Calculated properties

TaTiW(11$\bar{2}$0) (space group P3m1, No. 156) (6.8 Å film) was studied in DFT-r2SCAN, where its E$_{surf}$ equals 2.7 J m⁻².